DFT results

Calculations on Sb2AsSe2 (C2/m) with HSE06+D3(BJ) yield a calculated minimum vertical band gap of 0.485 eV.